Computed values

KCu2NbS4 (Ama2), carriers: both / HSE06 with spin-orbit coupling where it matters, averaged at 300 K, over all directions / ⟨mh*⟩ (HSE06) 1.35 m_e